| formula | system | theory | remark | outward translational energy of desorbed GaCl (estimated, 5.022 eV recoil) [eV] | outward translational energy of desorbed GaCl (estimated, 5.298 eV recoil) [eV] |
|---|---|---|---|---|---|
| Cl/GaAs(110) at a coverage of 1.5 atoms/nm² on the initially bare surface | recoil ejection of GaCl from the surface, entire GaCl fragment knocked perpendicularly away from the surface, initially held by 3 Ga–As bonds with its Ga atom 1.79 Å lower than the highest atom, lateral cell area 1.35 nm², 0 K | r²SCAN molecular dynamics | not checked against measurements | 0.04 | 0.54 |